Task: estimate the r2SCAN+rVV10 result for Cl8H2NaRu in C2/m.
Answer: shear modulus μ 7.0 GPa, Young's modulus 17.6 GPa, Poisson ratio (ν) 0.26, crystallographic density D_x 2.54 g/cc, incompressibility K 11.8 GPa and universal elastic anisotropy (A_U) 1.3

Q: What does r2SCAN+rVV10 give for As4CaLa2Zr in P2/m?
A: The shear modulus μ is 47.1 GPa, the Young's modulus is 117 GPa, the Poisson ratio (ν) is 0.24, the crystallographic density D_x is 5.69 g/cc, the incompressibility K is 76.3 GPa and the universal elastic anisotropy (A_U) is 0.81.

Q: What does DFT-r2SCAN give for V3Mn4Ge in Pmmm?
A: The shear modulus μ is 76.3 GPa, the Young's modulus is 184 GPa, the Poisson ratio (ν) is 0.20, the crystallographic density D_x is 6.72 g/cc, the incompressibility K is 104 GPa and the universal elastic anisotropy (A_U) is 0.46.

Task: estimate the DFT-r2SCAN result for BLaO6W in P21.
Answer: shear modulus μ 39.6 GPa, Young's modulus 106 GPa, Poisson ratio (ν) 0.34, crystallographic density D_x 6.18 g/cc, incompressibility K 112 GPa and universal elastic anisotropy (A_U) 0.70